Calculated properties

DD-RSH-CAM predicts that a Ce atom occupying a Si lattice site in alpha-quartz silica (#154) (remark: less sure for a partly filled d or f shell; the carriers may be the host's own; a charge may not be stable; the host's gap may be too wide; not checked against measurements) has a donor level (1+/0) above E_v of 2.93 eV and a donor level (1+/0) below E_c of 7.99 eV. rev-vdW-DF2 gives the dissociation step *CCC(C)O → *CCO + *C2 on the (110) facet of Mo a d_TS(C–C) of the breaking bond of 1.83 Å, an abs(ν_imag) at the TS, rigid slab of 392 cm⁻¹, a Bader charge on the adsorbate in the transition state (net) of -2.24 e and a ΔE_ZPE‡ for the forward reaction of -0.04 eV. hybrid DFT (HSE06) predicts that an Al monovacancy in alpha-alumina (charge -2, spin 1/2, about C1 symmetry, nucleus: Al with 6 O at 1.83 to 1.95 Å, 1.87 Å from the atom with the most spin) (remark: the isotropic part lacks core polarization) has a ²⁷Al principal hyperfine constant A_ii (smallest in magnitude) of -21.9 MHz, an intermediate-magnitude principal value of the ²⁷Al hyperfine tensor of -25.2 MHz and a largest-magnitude principal value of the ²⁷Al hyperfine tensor of -26.0 MHz. r2SCAN + Landauer transport predicts that Sc-doped Σ5 (310)[001] symmetric tilt grain boundary in fcc Cu (Cu-site substitution, solute areal density 4.95 nm⁻²) (remark: this method missed its lab check on pure metals' clean boundaries; may not be converged) has an excess specific resistance relative to the clean boundary of 0.18 fΩ m², an area-specific resistance of 0.333 fΩ m², a mean electron reflectance of 27.6 % and an area-normalized Landauer conductance of 0.8294 ×10¹⁵ S/m². PBE0-D3(BJ)//ωB97X-D3(BJ) predicts that the gas-phase dissociative electron attachment e⁻ + GaMe2(NC4H8) → GaMe2⁻ + NC4H8 (ligand: pyrrolidino) (remark: not checked against measurements) has a 0 K thermochemical threshold energy of 2.32 eV. r2SCAN+rVV10 predicts that the removal of one surface atom as SiF4(g) on β-Si3N4(0001) slab functionalized with F (6.0 nm⁻²) and NH (6.0 nm⁻²), with HF subsequently adsorbed at 2.7 nm⁻² (surface area of 1.50 nm² per cell) (remark: not checked against measurements; a rebuilt layer, which a real surface needn't reach; an upper bound) has an energy cost of removal at the easiest site found, with any ligands abstracted from the surface of 0.13 eV. hybrid DFT (HSE06) predicts that a Co atom occupying a La lattice site in A-type lanthanum oxide (lowest-energy structure taken separately for each charge) (remark: the supercell may bias an open shell's anisotropy; not checked against measurements) has a min eig(P_ij), elastic dipole tensor, q = -1, E_F − E_VBM = 0 (positive for expansion) of -4.1 eV, a second-largest principal value of the elastic dipole tensor P_ij at q = -1 with the Fermi level at the valence band edge (positive sign for expansion) of -3.9 eV and a P_max(q = -1, E_F = E_VBM), largest eigenvalue of the elastic dipole tensor (positive = expansion) of 1.5 eV. DFT (r2SCAN) gives interstitial Ru in IrO2 (P42/mnm) (remark: not checked against measurements) a heat of solution of Ru from bulk ruthenium of 4.56 eV. scalar-relativistic r2SCAN gives the isolated neutral Na–Sr diatomic system (spin-polarized (unrestricted), lowest state found) a difference between the numbers of majority- and minority-spin electrons at 0.2 Å of 1, a difference between the numbers of majority- and minority-spin electrons at 0.25 Å of 1, a difference between the numbers of majority- and minority-spin electrons at 0.3 Å of 1, a difference between the numbers of majority- and minority-spin electrons at 0.35 Å of 1, a difference between the numbers of majority- and minority-spin electrons at 0.4 Å of 1 and a difference between the numbers of majority- and minority-spin electrons at 0.45 Å of 1. rev-vdW-DF2 predicts that the band of the rock of CH3 bonded to Si (mixed with the antisymmetric Si-C stretch of CH3 bonded to Si; the 3rd highest in wavenumber of 3 such; 3 modes per cell) at the reacting site after the step Si-H* + SiMe3(NMe2) → Si-SiMe3* + HNMe2 on Si0.5Ge0.5(100)-(2×1), with one H on each dimer atom (1.2 nm² cell) (remark: one random arrangement of the alloy; the product may have lower forms) has an intensity-weighted band center in the harmonic approximation of 676 cm⁻¹. rev-vdW-DF2 gives deposition of solid Rh from gaseous RhF6 and HCHO by RhF6 + 3 HCHO → Rh + 3 CO + 6 HF, with all other species gaseous (remark: this method missed its lab check, putting depositions too far uphill) a ZPE-uncorrected reaction energy (electronic energies only) of -6.05 eV, a free energy change of the reaction at 200 °C, 1 bar of each gas of -9.55 eV, a free energy change of the reaction at 300 °C, 1 bar of each gas of -10.25 eV and a free energy change of the reaction at 400 °C, 1 bar of each gas of -10.95 eV. rev-vdW-DF2//r2SCAN+rVV10 predicts that the reaction SiH2Cl2(g) → SiH2Cl* + Cl* (dissociative adsorption; the two halves go to the two atoms of one dimer) at whichever two nearby dimer atoms give the lowest path (bare Si and bare Si) on clean Si(001)-2×1, strained by −3.0% in its plane (2.22 nm² cell) (remark: r2SCAN+rVV10 missed its lab check on barriers) has an activation energy from the adsorbed state of 0.14 eV, a ΔE_TS with reactants at infinite separation as reference of -0.29 eV, a reverse activation energy of 1.84 eV and an overall energy barrier (largest rise from any state to a later one) of 0.14 eV.